At the HSE06 level, a Li interstitial defect in InAlP₂ [P4̄m2] (remark: a lower state may be missing; this method missed its lab check) shows a most positive thermodynamically stable charge state of 1 e and a lower end of the stable charge-state range of 0.00 e.